Calculated properties

| Formula | Space group | Functional | Result |
|---|---|---|---|
| Mn2ZrP2 | I4/mmm | r²SCAN | magnetization M 0.00 μB/atom |
| PaCe4O10 | I4/m | r²SCAN | theoretical band gap including spin-orbit coupling 0.00 eV |
| InSc2Na3Se6 | C2/m | r²SCAN | dNN(Sc–Se) 2.73 Å; dNN(In–Se) 2.77 Å; dNN(Na–Se) 2.97 Å |
| Ta4CoS8 | P6_3/mmc | r²SCAN | theoretical Eg 0.00 eV |
| W2SrSi2C | P4/mmm | r²SCAN | electric field gradient (EFG) Vzz at silicon nuclei 1.28 ×10²¹ V/m²; η of the EFG at Si 0.00; electric field gradient (EFG) Vzz at carbon nuclei 2.69 ×10²¹ V/m²; η of the EFG at C 0.00 |
| IrBa3 | P6_3/mcm | r²SCAN+rVV10 | m(Ir) 0.03 Bohr magnetons |
| RbAc2AlS5 | I4/mcm | r²SCAN+rVV10 | E_f -2.10 eV atom⁻¹ |
| Sc6As3SeS2 | C2/m | r²SCAN | L* (CIELAB colour) 60; a* -2; b* (CIELAB color) -5; colour coordinate C* (CIELAB) 5 |
| SnAu2Rb2 | C2/c | r²SCAN | reflectivity for light of wavelength 450 nm 50 %; reflectivity for light of wavelength 550 nm 47 %; reflectivity for light of wavelength 633 nm 46 %; reflectivity for light of wavelength 650 nm 46 % |
| Li2PtBr6 | P-31m | r²SCAN+rVV10 shifted to the HSE06 gap | RI (long-wavelength limit) 2.18; high-frequency dielectric constant 4.75; refractive index at 589 nm 2.35; long-wavelength birefringence 0.082; 589 nm birefringence 0.126; constringence 7.0 |
| Ga2Y3Ge2 | C2/m | r²SCAN | dNN(Ga–Ga) 2.47 Å; dNN(Ga–Ge) 2.47 Å; dNN(Y–Ge) 2.97 Å; dNN(Y–Ga) 3.02 Å |
| SbP5O14 | Pnma | r²SCAN | me*[001] 1.3 m_e; a-axis electron effective mass 2.8 m_e; effective electron mass in the b direction 10 m_e |